According to GGA-PBEsol, PdNiCo₂Fe₂ (P3m1) (2/2 SL) has a net magnetization of 1.6 μ_B/atom.

At the GGA-PBEsol level, Co2Zn2O2TeSe (P3m1) (1 + 1 superlattice) shows a net magnetization of 0.7 μ_B/atom.

At the GGA-PBE level, CoFe₆Mn (Amm2) shows a net magnetization of 2.0 μ_B/atom.

According to AM05, IrCo (R3̄m) (1/1 SL) (remark: not the ground state) has a net magnetization of 1.0 μ_B/atom.